We ran r²SCAN on FeSi-type RhSi(110) surface (top layer Si, then RhSi) and found that its Si surface-atom displacement along the outward normal, referenced to the slab center is -0.13 Å.

When Nd_Sc in ordered Sc0.5Al0.5N (Pmc21, No. 26) (under the most favorable growth conditions for the defect) is calculated with r2SCAN with HSE06 band edges, the defect formation energy at the valence band maximum (q = +1) is 0.40 eV and the defect formation energy at the valence band maximum (q = 0) is 0.74 eV.

We ran r²SCAN on ThPS(100) surface (P4/nmm, No. 129) (top layer a half layer of ThPS, then ThPS) and found that its E_surf is 1.0 J/m².

We ran r²SCAN on C15 HfNi2 (Fd-3m) and found that its electronic density of states N(EF) with SO coupling is 0.56 per eV per atom and its cohesive energy Ec including the spin-orbit interaction is 5.51 eV atom⁻¹.

When La3FeSiS7(11-20) surface (P63, No. 173) (top layer a half layer of Fe2Si2S2, then 2 S) is calculated with r²SCAN, the magnetization integrated within the sphere around each topmost Fe atom is 2.77 Bohr magnetons.

When the (110) surface of AgNb3O8 (Ibam) (ending in O over O and 2 O, from the bulk band edges) is calculated with r²SCAN, the ionization energy is 7.5 eV.

When Mg_In in CuInW2O8 (C2/c, No. 15) (under the most favorable growth conditions for the defect) is calculated with r2SCAN with HSE06 band edges, the defect formation energy at the valence band maximum (q = 0) is 0.45 eV and the defect formation energy at the valence band maximum (q = -1) is 0.54 eV.

We ran r2SCAN on a learned potential's paths on migration of the Zn interstitial in V4Zn5 (I4/mmm, No. 139) (path: the easiest) and found that its E_mig is 0.03 eV.

When Li_Sr in Sr4BiI5 (C2/m, No. 12) (atomic position 4i: 0.5, 0, 0.76) is calculated with r2SCAN+rVV10 with HSE06 band edges (remark: further charges may be stable), the N_unpaired (q = 0) is 1 and the N_unpaired (q = -1) is 0.00.

We ran HSE on Cl_Se in BaB2Se6 (Cmce, No. 64) (16g site at (0.21, 0.19, 0.59)) and found that its charge-state transition level (+1/0) referenced to the VBM is 1.02 eV, its charge-state transition level (+1/0) under the CBM is 1.70 eV, its charge-state transition level (0/-1) referenced to the VBM is 1.04 eV and its charge-state transition level (0/-1) under the CBM is 1.67 eV.

When MgHf2O5(110) surface (Cmcm, No. 63) (top layer 2 O, then O) is calculated with r²SCAN, the O surface-atom displacement along the outward normal, referenced to the slab center is -0.08 Å.

We ran r2SCAN+rVV10 with HSE06 band edges on Rb on Dy's site in RbDyS2 (R-3m) (in the growth that favours it most) (remark: further charges may be stable) and found that its defect formation energy at the valence band maximum (q = -1) is 3.51 eV and its defect formation energy at the valence band maximum (q = -2) is 4.53 eV.

When the (10-2) surface of Bi3SbS6 (P21/m) (ending in S over SbS) is calculated with r2SCAN+rVV10, the S surface-atom displacement along the outward normal, referenced to the slab center is 0.10 Å.

We ran r2SCAN+rVV10 with HSE06 band edges on F_Te in ScSbTe3 (Pnma, No. 62) (4c site (0.49, 0.25, 0.62)) and found that its charge-state transition level (+1/-1) referenced to the VBM is 0.81 eV and its charge-state transition level (+1/-1) under the CBM is 0.35 eV.

When the (001) surface of NiPt (I41/amd) (ending in NiPt over NiPt) is calculated with r²SCAN, the Ni surface-atom displacement along the outward normal, referenced to the slab center is -0.12 Å and the Pt surface-atom displacement along the outward normal, referenced to the slab center is -0.01 Å.

When Cu_Mg in K2MgH4 (I4/mmm, No. 139) (host decomposition products as atomic reservoirs) is calculated with r2SCAN with HSE06 band edges (remark: further charges may be stable), the formation energy for EF in the middle of the band gap is 2.49 eV.